Calculated properties

formula & space group & method & remark & formation energy per atom [eV/atom] & measured \\
\hline
vanadia (V$_{2}$O$_{5}$) & Pmm2, no. 25 & DFT-LDA & - & -2.6 & V2O5 (Pmmn): formation enthalpy -373 kcal/mol (298 K) \\
Cs$_{2}$AuAsCl$_{6}$ & Fm$\bar{3}$m, no. 225 & DFT (PBEsol) & - & -1.2 & - \\
LuFe$_{4}$Ga$_{2}$ & P4$_{2}$/mnm, no. 136 & DFT (PBE) & - & -0.2 & - \\
Pd$_{8}$GeSi$_{7}$ & Pm, no. 6 & r2SCAN meta-GGA & doubtful: it includes the strain energy of another functional's geometry & -0.5 & - \\
RuFe$_{4}$ & Fmmm, no. 69 & DFT (PBEsol) & - & 0.1 & - \\
AuAgIn & F$\bar{4}$3m, no. 216 & PET-OMAD-S (machine-learned potential) & - & 0.0 & - \\
Hf$_{2}$ZrCN$_{2}$ & Imm2, no. 44 & PET-OMat-S (machine-learned potential) & - & -1.6 & - \\
LiCa2Fe2 & C2/c & DFT (PBE) & - & 0.4 & - \\
Pd$_{3}$Bi$_{2}$Te$_{2}$ & R$\bar{3}$m, no. 166 & DFT (PBE) & doubtful: it includes the strain energy of another functional's geometry & -0.2 & - \\
InGa3Al2N6 & Cm & revTPSS & doubtful: it includes the strain energy of another functional's geometry & -0.7 & - \\
Hf2SiGe & Pmmm & DFT (PBEsol) & - & -0.5 & - \\
Te$_{3}$MoO$_{12}$ & P4/mmm, no. 123 & DFT (PBEsol) & - & -1.1 & - \\
SrSbP & P4/nmm, no. 129 & r2SCAN meta-GGA & - & -0.8 & - \\
Y$_{2}$InGaO$_{6}$ & P$\bar{6}$m2, no. 187 & DFT (PBE) & doubtful: it includes the strain energy of another functional's geometry & -2.6 & - \\
In$_{2}$GaAlO$_{6}$ & Cm, no. 8 & DFT (PBE) & doubtful: it includes the strain energy of another functional's geometry & -1.9 & - \\
Au$_{3}$Br$_{2}$I & I4/mmm, no. 139 & PBE+D3 & doubtful: it includes the strain energy of another functional's geometry & 0.0 & - \\